Ba5InGa2 [Fmmm], Sn substituting for Ga, 1 in 8 | r²SCAN+SOC | substitution energy E_sub -1.0 eV